First-principles data

Calculations on the first intermediate of Si-N bond cleavage by H$_2$F$_3$⁻ in the silicon nitride cluster model Si(NHSiH$_3$)(NH$_2$)$_2$-NHSiH$_3$ in aqueous solution (3 further explicit waters, etchant at 1 mol/L, associative path; at this point: adduct) with B3LYP-D4/C-PCM yield a Si–N distance to the leaving group of 1.736 Å, an interatomic distance between Si and F in the new bond of 1.736 Å and a bond angle between the newly attached and departing groups of 91 °. Calculations on the fourth transition state in the aqueous cleavage of the Si-N bond of Si(NH2)2(OH)-NH2 (a cluster model of silicon nitride) by acid hydrolysis with H3O⁺ (3 further explicit waters, etchant at 1 mol/L, associative path; at this point: Si-N breaks) with B3LYP-D4/C-PCM yield a Si–N distance to the leaving group of 2.934 Å and an imaginary frequency (absolute value) of 126 cm⁻¹. Calculations on the first transition state of HF-mediated Si-N bond cleavage in Si(NHSiH$_3$)$_2$(NH$_2$)-NH$_2$ (silicon nitride cluster) with H$_3$PO$_4$ present, in water (3 further explicit waters, etchant at 1 mol/L, its parts already together, associative path; at this point: Si-F forms) with B3LYP-D4/C-PCM yield a Si–N distance to the leaving group of 1.814 Å, an imaginary frequency (absolute value) of 34 cm⁻¹, an internuclear distance of the nascent Si–F bond of 2.665 Å and a bond angle between the attacking and departing groups of 72 °. Calculations on the third intermediate in the aqueous cleavage of the Si-N bond of SiF3-NHSiH3 (a cluster model of silicon nitride) by H3PO4 (4 further explicit waters, etchant at 1 mol/L, associative path; at this point: adduct) with B3LYP-D4/C-PCM yield a Si–N distance to the leaving group of 1.939 Å. With B3LYP-D4/C-PCM, we obtain for the intermediate in the aqueous cleavage of the Si-N bond of Si(NHSiH3)(NH2)2-NH2 (a cluster model of silicon nitride) by F⁻ with NH4⁺ (3 further explicit waters, etchant at 1 mol/L, its parts already together, associative path; at this point: adduct) a Si–N distance to the leaving group of 1.999 Å, an interatomic distance between Si and F in the new bond of 1.728 Å and a bond angle between the newly attached and departing groups of 179 °.